At the HSE level, the (11-20) CsNiBr3 surface in P6_3/mmc (thickness t = 14.8 Å) shows an electron affinity of 3.50 eV.
According to PET-OMat-S (machine-learned potential), Fe2Ge in P-62m has a lowest optical phonon frequency at Γ (imaginary shown as negative) of 43.35 cm^-1.
According to PBEsol+DMFT, Co4Cu in P-6m2 has a long-time d-shell moment in the paramagnet (maximum over sites) of 0.771 μB and a maximum instantaneous local moment of a d shell of 1.603 μB.
At the PBEsol+DMFT level, the neutral I vacancy in ZrVI6 in P-31m (24-atom host supercell) (remark: not the ground state) shows a long-time d-shell moment in the paramagnet (maximum over sites) of 2.968 μB and a maximum instantaneous local moment of a d shell of 3.094 μB.
According to GGA-PBEsol, Fe substituting for V in V3Te in Pm-3n (1 in 24) has a DOS within ~0.4 eV of EF of 0.716 states/eV per atom, a spin polarisation near the Fermi level of 2.27 %, a total magnetic moment per cell of 0.969 μB and a maximum atom-resolved spin moment of 1.014 μB.
According to r²SCAN, a Mo substitutional on Co in C15 TaCo2 in Fd-3m (sublattice concentration 1/16) has a unit cell dimension a of 6.803 Å, an avg. dopant–NN distance (6 neighbors) of 2.459 Å and a change in average atomic volume of 2.140 %.
At the r2SCAN0 level, Se substituting for Te (site 3 of 5) in Ge7S2Te5 in Cm (1 in 15) shows a calculated max. energy gap near EF of 1.159 eV and a calculated highest occupied to lowest unoccupied eigenvalue gap of 1.159 eV.
At the r²SCAN level, a Cd substitutional on Al (next to 6 Al and 6 W) in Ti2W2AlC3 in P-6m2 (25% Cd doping) shows a DOS within ~0.4 eV of EF of 0.449 states/eV per atom.
According to LDA, the (11-20) CdHgO2 surface in R-3m (thickness t = 5.2 Å) has an ionization potential (IP) of 5.27 eV.
At the vdW-DF-cx level, the (11-20) BaZrP2 surface in R-3m (thickness t = 5.9 Å) shows an E_vac − EF of 3.11 eV.
At the r2SCAN+rVV10 level, a S substitutional on F in Rb2ZrF6 in P-3m1 (sublattice concentration 1/18) shows a total magnetic moment per cell of 1 μB and a maximum atom-resolved spin moment of 0.722 μB.
According to HSE, TiPdIn in P-62m has an E_f of -0.53 eV/atom.
At the SevenNet-l3i5 (machine-learned potential) level, Cs4HgP2 in R-3m shows an E_f of -0.36 eV/atom.
According to r²SCAN, K2Al2SeS3 in P1 has a median photon energy of the optical transitions of 7.519 eV and an enthalpy of mixing ΔH_mix from the C2/c end members KAlS2 and KAlSe2 of 1.615 meV/atom.
According to HISS, the (100) InRhO3 perovskite surface (thickness t = 5.4 Å) has a calculated minimum direct energy gap of 2.363 eV.
According to r²SCAN, the neutral Al vacancy (site 5 of 5) in Al5BN3As3 in P3m1 (48-atom host supercell) has a DOS within ~0.4 eV of EF of 0.078 states/eV per atom.